With harmonic transition-state theory on r2SCAN+rVV10//rev-vdW-DF2, we obtain for the reaction RuO(PhEt)* → Ru(PhEt)* + O* on Ru(0001) (PhEt: ethylbenzene) (remark: the same calculation in rev-vdW-DF2 missed its lab check on barriers) a log10 of the forward rate constant in s⁻¹ (200 °C) of 11.3, a log10 of the forward rate constant in s⁻¹ (300 °C) of 11.6, a log10 of the forward rate constant in s⁻¹ (400 °C) of 11.8 and a log10 of the backward rate constant in s⁻¹ (300 °C, per site at unit coverages) of 5.7. With harmonic transition-state theory on optB88-vdW//rev-vdW-DF2, we obtain for NH* → H* + N* on NH-precovered Ir(111) (7.8 NH/nm²) (1.03 nm² surface supercell) (remark: the same calculation in rev-vdW-DF2 missed its lab check on clean surfaces' barriers) a log10 of the forward rate constant in s⁻¹ (200 °C) of 4.1, a log10 of the forward rate constant in s⁻¹ (300 °C) of 5.8, a log10 of the forward rate constant in s⁻¹ (400 °C) of 6.9 and a log10 of the backward rate constant in s⁻¹ (300 °C, per site at unit coverages) of 3.4. With harmonic transition-state theory on optB88-vdW//rev-vdW-DF2, we obtain for the reaction cyclo[C(CHCH2)CHCHCHCHCH]* + O* → cyclo[C(CHCH)CHCHCHCHCH]* + OH* on Mo(321) (remark: the same calculation in rev-vdW-DF2 missed its lab check on barriers) a log10 of the forward rate constant in s⁻¹ (200 °C, per site at unit coverages) of -2.1, a log10 of the forward rate constant in s⁻¹ (300 °C, per site at unit coverages) of 0.6, a log10 of the forward rate constant in s⁻¹ (400 °C, per site at unit coverages) of 2.4 and a log10 of the backward rate constant in s⁻¹ (300 °C, per site at unit coverages) of 4.8. With harmonic transition-state theory on rev-vdW-DF2, we obtain for CH₃OH* dissociation to CH₂OH* + H* on CO/Rh(111) with 6.0 CO species/nm² (1.01 nm² surface supercell) (remark: this method missed its lab check on clean surfaces' barriers) a log10 of the forward rate constant in s⁻¹ (200 °C) of 6.4, a log10 of the forward rate constant in s⁻¹ (300 °C) of 7.5, a log10 of the forward rate constant in s⁻¹ (400 °C) of 8.3 and a log10 of the backward rate constant in s⁻¹ (300 °C, per site at unit coverages) of 7.3.